Formula & Symmetry & Case & Method & Remark & Change in defect formation energy at -1.5% volumetric strain under hydrostatic deformation, charge state 0 [meV] & Change in defect formation energy at +1.5% volumetric strain under hydrostatic deformation, charge state 0 [meV] & Formation energy at -2% (001) biaxial strain relative to the unstrained crystal, q = 0 [meV] & Formation energy at +2% (001) biaxial strain relative to the unstrained crystal, q = 0 [meV] & Strain-induced shift in formation energy for the lowest-energy defect orientation, uniaxial stress along [100], -1% strain, q = 0 [meV] & Strain-induced shift in formation energy for the lowest-energy defect orientation, uniaxial stress along [100], +1% strain, q = 0 [meV] \\
\hline
quartz (SiO2) & P3221 & Ge–O defect pair (Ge_Si–O_i), ground-state configuration in each charge state & HSE06 hybrid DFT & not checked against measurements & 54 & -47 & 85 & -60 & 13 & -25 \\
corundum (Al2O3) & - & Ga–N defect pair (Ga_Al–N_O), ground-state configuration in each charge state & HSE06 hybrid DFT & the supercell may bias an open shell's anisotropy; not checked against measurements & 127 & -124 & 283 & -287 & 32 & -74 \\